* NaZn2GaO4 (I-42m), +2% biaxial strain in the (110) plane, other dimensions held: DFT-HSE06 theoretical band gap 3.23 eV
* Li₂AcInSe₃S (Cm, #8): DFT-HSE06 theoretical band gap 2.91 eV
* Mg₂NbAu₃ (P4/mmm, #123): DFT-PBEsol theoretical band gap 0.00 eV
* Ba₂YSbO₆ (Fm-3m, #225), at the lattice parameters of Ba₂ScSbO₆: B3PW91 theoretical band gap 6.75 eV
* AcGaF₆ (R-3m, #166), under 4 GPa: DFT-HSE06 theoretical band gap 8.79 eV
* B19 VPt (Pmma), +0.8% uniaxial strain along [010]: MGGAC theoretical band gap 0.00 eV
* GaB₂NP₂ (P3m1, #156), at the lattice parameters of GaB₂NAs₂: DFT-HSE06 theoretical band gap 1.50 eV
* Ba₂Mg (I4/mmm, #139): DFT-HSE06 theoretical band gap 0.00 eV
* Sr₂HfO₄ (Pbam, #55): DFT-HSE06 theoretical band gap 5.00 eV
* NaTl₂InBr₄ (P2/m, #10): DFT-HSE06 theoretical band gap 2.12 eV
* C₂HgN₂S₂ (P2₁/c, #14): BEEF-vdW theoretical band gap 2.45 eV
* Ru₅Ge (P2/m, #10), +1% axial strain in the [010] direction: DFT-HSE06 theoretical band gap 0.00 eV
* AgBSeS (Cc, #9): DFT-PBEsol theoretical band gap 1.36 eV
* BaIn₂ (P6₃/mmc, #194): DFT-PBEsol theoretical band gap 0.00 eV
* Hg3Se2Te (C2): M11-L theoretical band gap 1.11 eV
* Cu₂ZnCl₄ (I-42m, #121): DD-PBE0 theoretical band gap 4.17 eV
* Cs₂Na₃H₅ (C2/m, #12): DD-RSH-CAM theoretical band gap 5.28 eV
* YAgSi (P63mc), on the lattice of YAgGe: DFT-HSE06 theoretical band gap 0.00 eV
* CsK₂BiF₆ (R3, #146), under 6 GPa: GW (G₀W₀@r²SCAN) theoretical band gap 7.79 eV
* YAu4In (Cmmm): HSE03 theoretical band gap 0.00 eV
* HgMg₄S₂Te₃ (R3m, #160): DFT-HSE06 theoretical band gap 1.17 eV
* InGeO₃ (P-31m, #162): DFT (LDA) theoretical band gap 1.46 eV
* AgInGeTe₂S₂ (C2, #5): LC-ωPBE theoretical band gap 5.92 eV
* L12 NbRu₃ (Pm-3m, #221), +2% axial strain in the [001] direction: DFT-HSE06 theoretical band gap 0.00 eV [experiment: unstrained NbRu3 (phase not stated): band gap 0 eV (a metal, no gap)]